DFT results

DFT (r2SCAN) predicts that YIn3N4 (space group Cm) has a computed VBM–CBM gap of 0.64 eV. r2SCAN+rVV10 gives RbNa5Bi2 (space group Immm) an enthalpy of formation of -0.44 eV atom⁻¹. DFT (r2SCAN) gives a (11-20)-oriented HfZrAg2Ga2 surface (space group P-6m2) an adsorption energy of intact NH3 (r²SCAN) of -1.27 eV. PBE0 predicts that Li3LuCl6 (space group C2) has a PBE0 band gap of 7.60 eV. r2SCAN+D4 gives Zr2PSe2 (space group R-3m) a magnetic moment of 0.00 Bohr magnetons per atom. hybrid DFT (HSE06) gives Ag2CuPS4 (space group I-4) a magnetic moment of 0.00 Bohr magnetons per atom. r2SCAN+rVV10 predicts that a (100)-oriented Ag2HgGeTe2Se2 surface (space group C2) has an ionization energy of 5.09 eV. band alignment in G0W0 (on r2SCAN's bands) gives a (010)-oriented AlSb3O6 surface (space group Cmc21) (remark: the crystal distorts in a learned potential) an ionisation energy of the most stable surface (G₀W₀) of 7.36 eV and a G0W0 electron affinity of 2.67 eV.